r2SCAN predicts that an O vacancy near the interface of monoclinic HfO2(001) on amorphous SiO2 (0.8 Å into the monoclinic HfO2 from interface 2) (remark: one site in one model; the defect moves or rebonds away from this site; the same calculation in HSE06 missed its lab check) has an ε(+2/0) − E_VBM (monoclinic HfO2) of 3.65 eV.